Simulation summary

Ba2SbZnN (P4/mmm); HISS+SOC (remark: without LO-TO splitting); highest phonon wavenumber at q = 0 (without LO–TO splitting) 361 1/cm
Ti₂Sn (Cmmm); HSE06; ΔH_f -0.32 eV atom⁻¹
BaAu₂Ga₂ (I4/mmm), +2.25% uniaxial strain along [001]; mBEEF; density of states N(E) averaged over approximately E_F ± 0.2 eV 0.516 states/eV per atom; E_strained − E_unstrained 2.305 meV/atom; σ (uniaxial, tension positive) 1.143 GPa
ScHf₃Zr₂ (P-62m); r2SCAN+SOC; theoretical band gap 0.00 eV
Mg2Hg4TeSSe4 (C2/m); PBEsol (remark: without LO-TO splitting); highest phonon wavenumber at q = 0 (without LO–TO splitting) 275 1/cm
CaIn₂O₄ (Fd-3m), -2.4% biaxial strain in the (001) plane; HSE06; theoretical band gap 3.57 eV [measured: unstrained CaIn2O4 (Pnma): band gap = 3.2 eV (powder, approximate, RuO2-loaded photocatalyst)]
Pd₃MgIn₂ (P-3m1); OFR2; theoretical band gap 0.00 eV
WAl (P4/mmm); LDA; density of states N(E) averaged over approximately E_F ± 0.2 eV 0.540 states/eV per atom; Fermi velocity averaged over the Fermi surface 7.825 10⁵ m/s
LaAuSi (P6₃/mmc); PBEsol; theoretical band gap 0.00 eV
BaAlSb₂O₈ (P-3m1); r²SCAN (remark: without LO-TO splitting); highest phonon wavenumber at q = 0 (without LO–TO splitting) 877 1/cm
ordered Mg₀.₄Cd₀.₆S (Imm2); SevenNet-l3i5+D3(BJ) (machine-learned potential); V/N 24.0 Å^3/atom
In₃Al₃P₂Sb₄ (P3m1), at 6 GPa; r²SCAN; ΔV/V_0 -8.482 %